According to MACE-MPA-0 (machine-learned potential), a tetragonal MgZr3N4(100) slab (I4/mmm) (11.3 Å film) has a surface energy of 1.34 J/m².
According to HSE06, a monoclinic SrCuMnTe3(010) slab (P2_1/m) (4.1 Å film) (remark: doubtful: it includes the strain energy of another functional's geometry) has a surface energy of 0.21 J/m².
According to PET-OMAD-S (machine-learned potential), a rhombohedral Zr2Ti2C3N(11-20) slab (R-3m) (7.9 Å film) has a surface energy of 3.21 J/m².
According to r²SCAN+SOC, a monoclinic Ca2AuGe2(010) slab (C2/m) (6.6 Å film) (remark: doubtful: it includes the strain energy of another functional's geometry) has a surface energy of 1.13 J/m².
According to r²SCAN+SOC, a tetragonal MoAl4(100) slab (I4/m) (9.8 Å film) (remark: doubtful: it includes the strain energy of another functional's geometry) has a surface energy of 1.95 J/m².
According to TM, a monoclinic Ti2Te3(010) slab (C2/m) (5.6 Å film) (remark: doubtful: it includes the strain energy of another functional's geometry) has a surface energy of 0.85 J/m².
At the SOGGA level, a trigonal Ga4NP2Sb(11-20) slab (P3m1) (3.8 Å film) (remark: doubtful: it includes the strain energy of another functional's geometry) shows a surface energy of 0.28 J/m².
At the LDA level, an orthorhombic Sc2NiAs(010) slab (Amm2) (3.7 Å film) (remark: doubtful: it includes the strain energy of another functional's geometry) shows a surface energy of 1.67 J/m².
According to HSE06, the (010) surface of CaGa4 (C2/m) (6.1 Å film) (remark: doubtful: it includes the strain energy of another functional's geometry) has a surface energy of 0.89 J/m².
At the vdW-DF3-opt1 level, a hexagonal V4N2PAs(11-20) slab (P-6m2) (7.5 Å film) (remark: doubtful: it includes the strain energy of another functional's geometry) shows a surface energy of 2.01 J/m².
At the HSE06 level, the (10-10) surface of MgLaIr2Ge2 (P-3m1) (15.0 Å film) (remark: doubtful: it includes the strain energy of another functional's geometry) shows a surface energy of 1.50 J/m².
According to MEAM (force field), a monoclinic MnCo4Ni8(100) slab (C2/m) (7.8 Å film) has a surface energy of 2.10 J/m².